First-principles data

Calculations on orthorhombic Sc-Mg-Au compound Sc3Mg4Au4 (Immm) with r²SCAN yield a cell volume per atom of 20 Å³ per atom.
With r²SCAN, we obtain for trigonal barium calcium osmium oxide (BaCaOsO6) (P312) a CBM effective mass of 1.60 m_0.
Calculations on monoclinic KYGeSe4 (P21) with r²SCAN+rVV10 yield an average QTAIM atomic volume of K of 22.1 Å³, an average QTAIM atomic volume of Y of 15.6 Å³, an average QTAIM atomic volume of Ge of 14.6 Å³ and an average QTAIM atomic volume of Se of 36.0 Å³.
With r²SCAN+rVV10, we obtain for trigonal Pb4AtBr7 (P3m1) an ab-plane hole mass of 3.0 m_0.
Calculations on monoclinic sodium mercury fluoride (Na3HgF7) (Cm) with r²SCAN yield an enthalpy of formation of -2.1 eV per atom.
With r²SCAN, we obtain for orthorhombic scandium ruthenium rhodium germanide (Sc3RuRh2Ge3) (Amm2) a D(E_F) of 0.36 per eV per atom.
Calculations on cubic Pd-Ga compound Pd3Ga7 (Im-3m) with r²SCAN yield a shear modulus G of 46.9 GPa, an elastic modulus (E) of 123 GPa, a Poisson's ratio σ of 0.31, a ρ_calc of 7.92 g/cm³, a B of 108 GPa and a universal elastic anisotropy (A_U) of 0.18.
With r²SCAN, we obtain for rhombohedral Mn-Co compound Mn5Co2 (R-3m) an average QTAIM atomic volume of Mn of 12.4 Å³ and an average QTAIM atomic volume of Co of 13.7 Å³.
With r²SCAN, we obtain for Ni6Cu5Al (Immm) a net magnetic moment μ of 0.0 μ_B/atom.
With r²SCAN, we obtain for Ti2Ni12P7 (P-6) a R at λ = 450 nm of 48 %, a R at λ = 550 nm of 47 %, a R at λ = 633 nm of 50 % and a R at λ = 650 nm of 50 %.
With r²SCAN+rVV10, we obtain for tetragonal copper aluminum bromide (CuAlBr4) (P-42c) a B/G of 1.88, a longitudinal sound velocity v_L of 2.76 km/s, a transverse sound velocity of 1.54 km/s, an average sound speed v_avg of 1.71 km/s, a Debye temperature T_D of 168 K and a minimum lattice contribution to the thermal conductivity of 0.35 W/(m·K).
With r²SCAN+rVV10 shifted to the HSE06 gap, we obtain for orthorhombic Sr5GeSb2 (Pnma) a refractive index in the long-wavelength limit of 3.24, an electronic dielectric constant of 10.5, a real refractive index (589 nm) of 3.89, a Δn (long-wavelength limit) of 0.149, a birefringence at 589 nm of 0.540 and a direct absorption edge (α = 1 μm⁻¹) of 1.06 eV.